First-principles data

KTl2MoF6 (space group Fm-3m) by r2SCAN+U and HSE06 (remark: has imaginary modes) -> high-frequency dielectric constant 2.65, RI 1.63, birefringence 0.000, below-gap reflectance 0.057, electronic polarizability 15.7 Å³ per formula unit, highest infrared-active longitudinal optical mode frequency 535 cm-1